Simulation summary

At the MACE-MPA-0+D3(BJ) (machine-learned potential) level, AsF4 [P1] shows a volume of 16 Å³/atom. At the Stillinger-Weber (force field) level, trigonal Cd6 S3 Se2 Te1 [#156] shows a volume of 27 Å³/atom. At the MACE-MPA-0 (machine-learned potential) level, GeSi6C [P-42m] shows a volume of 18 Å³/atom. At the HSE06 hybrid DFT level, Sr2GeO4 [I4/mmm] shows a volume of 13 Å³/atom. According to PET-OMat-S (machine-learned potential), tetragonal As2 Hf1 Pt1 Sr1 [#119] has a volume of 23 Å³/atom. At the r²SCANh level, monoclinic Cd3 Hg1 S1 Te3 [#6] shows a volume of 32 Å³/atom. At the DFT (PBEsol) level, trigonal Mg1 Pb2 Se3 [#164] shows a volume of 26 Å³/atom. At the optPBE-vdW level, rhombohedral Sb1 Sc1 Sn1 Te4 [#160] shows a volume of 33 Å³/atom. According to optB86b-vdW, BaPt4Ga [F-43m] has a volume of 19 Å³/atom. According to DFT-LDA, monoclinic Hg1 S1 Sn1 Te1 [#12] has a volume of 25 Å³/atom. At the DFT-LDA level, monoclinic Al1 Ga1 Se2 Te1 [#8] shows a volume of 24 Å³/atom. At the r²SCAN+rVV10 level, tetragonal Ag1 Ba1 Ga3 [#119] shows a volume of 22 Å³/atom.